Simulation summary

* Im-3m Ta(100) on Fm-3m CaO(100): r2SCAN+rVV10 with HSE06 band edges (remark: this method failed a lab check: a barrier's change between two metals on one substrate) electron barrier 0.603 eV, hole barrier 4.71 eV
* TaN/InGaAs2(110) Schottky contact: r2SCAN with HSE06 band edges (remark: this method failed a lab check: a barrier's change between two contacts on one III–V crystal; this method failed a lab check: a barrier's change between two nitrides or other such compounds on Si or Ge) electron barrier 0.0935 eV, hole barrier 0.425 eV
* Mo(111)/single-layer antimonene contact: r2SCAN+rVV10 with HSE06 band edges (remark: the sheet didn't stay whole; this method failed a lab check: a barrier's change between two contacts, against spectra) electron barrier 0.934 eV, hole barrier 0.536 eV
* TaSe3(10-1) [P2_1/m]/As2Te3(100) [C2/m]: r2SCAN+rVV10 with HSE06 band edges (remark: this method failed a lab check: a barrier's change between two metals on one substrate) electron barrier 0.577 eV, hole barrier 0.0886 eV
* Ru2Si/BAs(001) Schottky contact: r2SCAN with HSE06 band edges (remark: this method failed a lab check: a barrier's change between two contacts on one III–V crystal; this method failed a lab check: a barrier's change between two nitrides or other such compounds on Si or Ge) electron barrier 1.41 eV, hole barrier 0.353 eV
* Ni3B(011) [Pnma]/NdN(100) [Fm-3m]: r2SCAN+rVV10 with HSE06 band edges (remark: this method failed a lab check: a barrier's change between two metals on one substrate; 4f levels left out) electron barrier -0.190 eV, hole barrier 0.685 eV
* TaO2(100) [P4_2/mnm]/Ba2HfS4(001) [I4/mmm]: r2SCAN+rVV10 with HSE06 band edges (remark: this method failed a lab check: a barrier's change between two metals on one substrate) electron barrier -0.851 eV, hole barrier 2.47 eV
* KCl(110) (rock salt type) covered by Rh(111): r2SCAN+rVV10 with HSE06 band edges electron barrier 2.78 eV
* Mo(111)/single-layer MoTe2 contact: r2SCAN+rVV10 with HSE06 band edges (remark: this method failed a lab check: a barrier's change between two contacts, against spectra) electron barrier 0.605 eV, hole barrier 0.771 eV
* Al(110) [Fm-3m]/ZnSe(110) [F-43m]: r2SCAN+rVV10 with HSE06 band edges (remark: this method failed a lab check: a barrier's change between two metals on one substrate) electron barrier 0.859 eV, hole barrier 1.48 eV [measured: Al on ZnSe: Schottky barrier for electrons = 0.76 eV (300 K), Schottky barrier for holes = 1.94 eV (interface Fermi level above valence band maximum)]
* Bi2O3(010) (bismite type) covered by Ir(111): r2SCAN+rVV10 with HSE06 band edges electron barrier 1.56 eV
* TiSi2/CdZnTe2(001) Schottky contact: r2SCAN with HSE06 band edges (remark: this method failed a lab check: a barrier's change between two contacts on one III–V crystal; this method failed a lab check: a barrier's change between two nitrides or other such compounds on Si or Ge) electron barrier 0.708 eV, hole barrier 0.769 eV